Q: What does SevenNet-l3i5+D3(BJ) (machine-learned potential) give for SiSeS [I212121]?
A: The bulk modulus is 28 GPa.